First-principles data

formula	case	functional	remark	result
breakdown of CHCHC already adsorbed on iridium (211) into CHC* and CH*	-	RPBE//rev-vdW-DF2	not checked against measurements	ΔE_r (each adsorbed species calculated separately) -0.15 eV
bare (0001) face of ruthenium	reaction [C2H3O2]* + Hf(NEtMe)4 → NEtMe* + [C2H3O2]Hf(NEtMe)3* (Hf(NEtMe)4 = tetrakis(ethylmethylamido)hafnium) at a full inhibitor layer of acetic acid (bound by AcOH → C2H3O2* + ½ H2; 7.6 per nm²), less one molecule per cell,, lateral cell area: 1.57 nm²	rev-vdW-DF2//r2SCAN+rVV10	not checked against measurements; from a constrained structure, not a true saddle	TS energy relative to separated reactants 2.68 eV; activation energy from the adsorbed state 3.28 eV